Simulation summary

compound, case, method, remark, "E_B(O 1s) (adsorbate-free surface E_vac = 0, calibrated to one experimental line) [eV]", O 1s relative binding energy (substrate line set to zero) [eV]
α-cristobalite SiO2(101) with 4.9 single silanols per nm², "O atom (bonded to Mo) of intact adsorbed MoOCl4, coverage 0.61 per nm²", PBEsol ΔSCF on r2SCAN+rVV10 geometries, "its lab check passed, but had no case like this", 537.92, -0.02